Simulation summary

* tetragonal Mo$_2$RuAl$_5$ in P4/mmm, tetragonal, iron replacing ruthenium, 1 in every 4 substituted: r²SCAN (remark: doubtful: the cells may be in different spin or electronic states, so their differences needn't come from the stated change) density of states within about 0.4 eV of the Fermi energy 0.532 states/eV per atom